{"formula": "HgSb4Se7", "sg": "P-3m1, no. 164", "xc": "r²SCAN+rVV10", "basal-plane hole effective mass [mₑ]": 0.59, "hole eff. mass (c direction) [mₑ]": 0.23}
{"formula": "YMg3Ag4", "sg": "P4/mmm", "xc": "DFT-r2SCAN", "elastic constant C11 [GPa]": 119, "elastic constant C12 [GPa]": 28.8, "elastic constant C13 [GPa]": 58.5, "elastic constant C33 [GPa]": 92.5, "elastic constant C44 [GPa]": 37.7, "elastic constant C66 [GPa]": 18.4}
{"formula": "BaIrZn3", "sg": "Pm-3m", "xc": "DFT-r2SCAN", "Ir–Zn nearest-neighbor distance [Å]": 2.43, "Ba–Zn nearest-neighbor distance [Å]": 3.44}
{"formula": "Rb2CuAmCl6", "sg": "C2/m, no. 12", "xc": "r²SCAN+rVV10", "density of states at the Fermi level [per eV per atom]": 0.34}
{"formula": "Ag6BiF12", "sg": "P-1, no. 2", "xc": "DFT-r2SCAN", "slope of ln(magnetic moment) vs. ln(volume)": -0.16, "bulk modulus [GPa]": 50.4}
{"formula": "SrBi2Se4", "sg": "R-3m", "xc": "r²SCAN with spin–orbit coupling", "spin splitting of the valence band [meV]": 0.00, "α (VB spin splitting) [eV Å]": 0.00, "spin-splitting energy ΔE (CB) [meV]": 0.00, "k-linear conduction-band spin-splitting coefficient [eV Å]": 0.00}
{"formula": "RbCuScS3", "sg": "Cmcm, no. 63", "xc": "DFT-HSE06", "computed minimum direct energy gap [eV]": 0.64}
{"formula": "CdVSbO6", "sg": "P-31c", "xc": "r²SCAN shifted to the HSE06 gap", "threshold energy for direct absorption of 1 per micrometer [eV]": 3.15, "computed E_onset − E_g [eV]": 0.23, "threshold energy for direct absorption of 10 per micrometer [eV]": 3.37, "589 nm absorption coefficient due to k-conserving transitions [per μm]": 0.00, "theoretical maximum power conversion efficiency of a 0.5 μm thick solar cell from direct absorption [%]": 2.9}